Calculated properties

* Si, Ge–vacancy pair (Va_Si–Ge_Si), global-minimum configuration found for each charge state: r2SCAN relaxation volume (charge +1, Fermi level at the valence band top) -6.6 Å³, relaxation volume (charge +1, Fermi level at the conduction band bottom) -9.5 Å³, slope of the formation energy with tensile biaxial strain in the (001) plane (charge +1, Fermi level at the valence band top, minimum over orientations) 25 meV/%, slope of the formation energy with tensile biaxial strain in the (001) plane (charge +1, Fermi level at the valence band top, maximum over orientations) 64 meV/%, slope of the formation energy with tensile strain under uniaxial stress along [110] (charge +1, Fermi level at the valence band top, minimum over orientations) -21 meV/%, slope of the formation energy with tensile strain under uniaxial stress along [110] (charge +1, Fermi level at the valence band top, maximum over orientations) 62 meV/%
* cubic C in Fd-3m, #227, Au substitutional, global-minimum configuration found for each charge state: r2SCAN (remark: the spin is unsure) relaxation volume (charge -1, Fermi level at the valence band top) 16.4 Å³, relaxation volume (charge -1, Fermi level at the conduction band bottom) 15.6 Å³, slope of the formation energy with tensile biaxial strain in the (001) plane (charge -1, Fermi level at the valence band top) -823 meV/%, slope of the formation energy with tensile strain under uniaxial stress along [110] (charge -1, Fermi level at the valence band top, minimum over orientations) -434 meV/%, slope of the formation energy with tensile strain under uniaxial stress along [110] (charge -1, Fermi level at the valence band top, maximum over orientations) -378 meV/%
* RhAl in Pm-3m, B migration by the interstitial mechanism, at the highest saddle for diffusion in three dimensions, B next to 2 Al and 4 Rh: r2SCAN (remark: rough, from a coarse k-mesh) relaxation volume 13.6 Å³
* fluorite-type CoSi2 in Fm-3m, Cu on Co's site next to a vacancy of Co, in the lowest form on its migration path: RPBE (remark: a rival form or path lies close; not checked against measurements) relaxation volume -1.3 Å³
* monoclinic O2Zr in P2_1/c, #14, vacancy–N defect pair (Va_O–N_O), global-minimum configuration found for each charge state: r2SCAN (remark: not checked against measurements) relaxation volume (charge -1, Fermi level at the valence band top) 2.0 Å³, relaxation volume (charge -1, Fermi level at the conduction band bottom) 1.9 Å³, slope of the formation energy with tensile biaxial strain in the (001) plane (charge -1, Fermi level at the valence band top) -59 meV/%, slope of the formation energy with tensile strain under uniaxial stress along [100] (charge -1, Fermi level at the valence band top) -57 meV/%
* monoclinic HfO2, H–Ti defect pair (H_i–Ti_Hf), global-minimum configuration found for each charge state: r2SCAN (remark: the pair may not be bound; not checked against measurements) relaxation volume (charge -2, Fermi level at the valence band top) 3.7 Å³, relaxation volume (charge -2, Fermi level at the conduction band bottom) 2.0 Å³
* beta-Ga2O3, O–H defect pair (O_i–H_i), global-minimum configuration found for each charge state: r2SCAN (remark: not checked against measurements) relaxation volume (charge +1, Fermi level at the valence band top) 10.8 Å³, relaxation volume (charge +1, Fermi level at the conduction band bottom) 18.0 Å³, slope of the formation energy with tensile biaxial strain in the (001) plane (charge +1, Fermi level at the valence band top) -183 meV/%, slope of the formation energy with tensile strain under uniaxial stress along [100] (charge +1, Fermi level at the valence band top) -17 meV/%
* cubic Ir in Fm-3m, #225, Nb substitutional: r2SCAN relaxation volume (216-site supercell) 2.9 Å³, distance from the defect atom to the nearest Ir atom 2.72 Å, Bader charge of the Nb defect atom 1.64 e
* cubic CoSi in P2_13, #198, substitutional Ni on the Si site: r2SCAN (remark: it's magnetic in only some functionals) relaxation volume (216-site supercell) 2.1 Å³, distance from the defect atom to the nearest Co atom 2.41 Å, Bader charge of the Ni defect atom -0.03 e, local magnetic moment of the Ni defect atom along the cell's 0.60 μB
* 4H-CSi in P6_3mc, #186, interstitial Mg atom, lowest-energy state along the hop path: r2SCAN (remark: not checked against measurements) relaxation volume (charge +2, Fermi level at the valence band top) 10.6 Å³, relaxation volume (charge +2, Fermi level at the conduction band bottom) 11.3 Å³
* sapphire (Al2O3), vacancy–Ge defect pair (Va_O–Ge_Al), global-minimum configuration found for each charge state: r2SCAN (remark: not checked against measurements) relaxation volume (charge -1, Fermi level at the valence band top) 9.2 Å³, relaxation volume (charge -1, Fermi level at the conduction band bottom) 1.3 Å³, slope of the formation energy with tensile biaxial strain in the (001) plane (charge -1, Fermi level at the valence band top) -351 meV/%, slope of the formation energy with tensile strain under uniaxial stress along [100] (charge -1, Fermi level at the valence band top, minimum over orientations) -129 meV/%, slope of the formation energy with tensile strain under uniaxial stress along [100] (charge -1, Fermi level at the valence band top, maximum over orientations) -114 meV/%
* AsGa, vacant Ga site, global-minimum configuration found for each charge state: DD-r²SCAN relaxation volume (charge -2, Fermi level at the valence band top) -12.5 Å³, relaxation volume (charge -2, Fermi level at the conduction band bottom) -49.0 Å³, slope of the formation energy with tensile biaxial strain in the (001) plane (charge -2, Fermi level at the valence band top) 67 meV/%, slope of the formation energy with tensile strain under uniaxial stress along [110] (charge -2, Fermi level at the valence band top, minimum over orientations) 12 meV/%, slope of the formation energy with tensile strain under uniaxial stress along [110] (charge -2, Fermi level at the valence band top, maximum over orientations) 53 meV/%
* zinc-blende BN, H–O defect pair (H_i–O_N), global-minimum configuration found for each charge state: r2SCAN (remark: not checked against measurements) relaxation volume (charge 0) 4.7 Å³, slope of the formation energy with tensile biaxial strain in the (001) plane (charge 0) -181 meV/%, slope of the formation energy with tensile strain under uniaxial stress along [110] (charge 0, minimum over orientations) -125 meV/%, slope of the formation energy with tensile strain under uniaxial stress along [110] (charge 0, maximum over orientations) -57 meV/%
* CaSi in Cmcm, off-center Si on Ca's site: r2SCAN relaxation volume (192-site supercell) -2.0 Å³, distance from the defect atom to the nearest Si atom 2.50 Å, displacement of the Si defect atom from the center of its site 0.99 Å, Bader charge of the Si defect atom -0.47 e
* bixbyite In2O3 in Ia-3, #206, vacancy–C defect pair (Va_O–C_O), global-minimum configuration found for each charge state: DD-r²SCAN (remark: not checked against measurements) relaxation volume (charge 0) 8.5 Å³, slope of the formation energy with tensile biaxial strain in the (001) plane (charge 0, minimum over orientations) -165 meV/%, slope of the formation energy with tensile biaxial strain in the (001) plane (charge 0, maximum over orientations) -50 meV/%, slope of the formation energy with tensile strain under uniaxial stress along [110] (charge 0, minimum over orientations) -67 meV/%, slope of the formation energy with tensile strain under uniaxial stress along [110] (charge 0, maximum over orientations) -7 meV/%
* Ge, O–N defect pair (O_i–N_Ge), global-minimum configuration found for each charge state: DD-r²SCAN relaxation volume (charge -1, Fermi level at the valence band top) -6.1 Å³, relaxation volume (charge -1, Fermi level at the conduction band bottom) -13.9 Å³, slope of the formation energy with tensile biaxial strain in the (001) plane (charge -1, Fermi level at the valence band top, minimum over orientations) 34 meV/%, slope of the formation energy with tensile biaxial strain in the (001) plane (charge -1, Fermi level at the valence band top, maximum over orientations) 40 meV/%, slope of the formation energy with tensile strain under uniaxial stress along [110] (charge -1, Fermi level at the valence band top, minimum over orientations) -91 meV/%, slope of the formation energy with tensile strain under uniaxial stress along [110] (charge -1, Fermi level at the valence band top, maximum over orientations) 124 meV/%
* tetragonal Al3Ti in I4/mmm, #139, substitutional Mg on the Al site, Al 4d site, D0_22 structure: r2SCAN relaxation volume (256-site supercell) 5.7 Å³, distance from the defect atom to the nearest Al atom 2.74 Å, Bader charge of the Mg defect atom 1.51 e
* hafnon (HfO4Si), interstitial Ga atom, lowest-energy state along the hop path: r2SCAN (remark: not checked against measurements) relaxation volume (charge +3, Fermi level at the valence band top) 11.2 Å³, relaxation volume (charge +3, Fermi level at the conduction band bottom) 23.1 Å³
* monoclinic HfO4Zr in Pc, #7, N–F defect pair (N_O–F_O), ordered alloy, lowest-energy configuration for each charge state: r2SCAN (remark: not checked against measurements) relaxation volume (charge -1, Fermi level at the valence band top) 4.9 Å³, relaxation volume (charge -1, Fermi level at the conduction band bottom) 2.8 Å³
* GaN, substitutional P on the N site, global-minimum configuration found for each charge state: r2SCAN (remark: not checked against measurements) relaxation volume (charge +1, Fermi level at the valence band top) 14.5 Å³, relaxation volume (charge +1, Fermi level at the conduction band bottom) 20.2 Å³, slope of the formation energy with tensile biaxial strain in the (001) plane (charge +1, Fermi level at the valence band top) -259 meV/%, slope of the formation energy with tensile strain under uniaxial stress along [100] (charge +1, Fermi level at the valence band top, minimum over orientations) -107 meV/%, slope of the formation energy with tensile strain under uniaxial stress along [100] (charge +1, Fermi level at the valence band top, maximum over orientations) -48 meV/%
* MnP-type NiSi, vacancy–Pd defect pair (Va_Ni–Pd_Ni), lowest-energy state along the hop path: RPBE (remark: a rival form or path lies close; not checked against measurements) relaxation volume 0.9 Å³
* theta-Al2Cu, substitutional Sn on the Cu site: r2SCAN (remark: not checked against measurements) relaxation volume 20.0 Å³, slope of the formation energy with tensile biaxial strain in the (001) plane -120 meV/%, slope of the formation energy with tensile strain under uniaxial stress along [100] -38 meV/%
* AlN, Si–Ge defect pair (Si_Al–Ge_Al), global-minimum configuration found for each charge state: DD-r²SCAN (remark: the pair may not be bound; not checked against measurements) relaxation volume (charge +2, Fermi level at the valence band top) -2.4 Å³, relaxation volume (charge +2, Fermi level at the conduction band bottom) 11.7 Å³, slope of the formation energy with tensile biaxial strain in the (001) plane (charge +2, Fermi level at the valence band top) 271 meV/%, slope of the formation energy with tensile strain under uniaxial stress along [100] (charge +2, Fermi level at the valence band top, minimum over orientations) 96 meV/%, slope of the formation energy with tensile strain under uniaxial stress along [100] (charge +2, Fermi level at the valence band top, maximum over orientations) 97 meV/%
* β-N4Si3, interstitial Au atom, global-minimum configuration found for each charge state: HSE06 (remark: not checked against measurements) relaxation volume (charge 0) 5.2 Å³
* tetragonal Al3V in I4/mmm, #139, native Al interstitial, D0_22 structure: r2SCAN (remark: a host atom left its site as it relaxed) relaxation volume (256-site supercell) 25.1 Å³, distance from the defect atom to the nearest Al atom 2.24 Å
* rock-salt ZrN in Fm-3m, Ga on Zr's site: RPBE (remark: not checked against measurements) relaxation volume -2.1 Å³, slope of the formation energy with tensile biaxial strain in the (001) plane 48 meV/%, slope of the formation energy with tensile strain under uniaxial stress along [100] 20 meV/%
* monoclinic Al8Mo3 in C2/m, #12, native Al interstitial, β = 101°: r2SCAN (remark: a host atom left its site as it relaxed; another form has nearly the same energy) relaxation volume (220-site supercell) 23.3 Å³, distance from the defect atom to the nearest Al atom 2.30 Å
* Al, Pd–vacancy pair (Va_Al–Pd_Al), lowest-energy state along the hop path: r2SCAN (remark: a rival form or path lies close; the same calculation in PBEsol missed its lab check) relaxation volume -8.2 Å³
* MgO, substitutional Pt on the Mg site, global-minimum configuration found for each charge state: DD-r²SCAN (remark: not checked against measurements) relaxation volume (charge 0) 7.5 Å³
* hexagonal Ru in P6_3/mmc, #194, Ta substitutional: r2SCAN relaxation volume (216-site supercell) 4.3 Å³, distance from the defect atom to the nearest Ru atom 2.68 Å, Bader charge of the Ta defect atom 1.40 e
* rhombohedral AlLaO3 in R-3c, #167, substitutional Mg on the Al site, global-minimum configuration found for each charge state: DD-r²SCAN (remark: rough, as the host's stress is far from linear; not checked against measurements) relaxation volume (charge 0) 7.6 Å³
* CuAu-I ordered InGaAs2 in P-4m2, interstitial As, an ordered alloy, in its lowest form at each charge: HSE06 (remark: not checked against measurements) relaxation volume (charge +1, Fermi level at the valence band top) 31.4 Å³, relaxation volume (charge +1, Fermi level at the conduction band bottom) 48.1 Å³, slope of the formation energy with tensile biaxial strain in the (001) plane (charge +1, Fermi level at the valence band top) -250 meV/%, slope of the formation energy with tensile strain under uniaxial stress along [100] of the tetragonal cell (charge +1, Fermi level at the valence band top, minimum over orientations) -138 meV/%, slope of the formation energy with tensile strain under uniaxial stress along [100] of the tetragonal cell (charge +1, Fermi level at the valence band top, maximum over orientations) -107 meV/%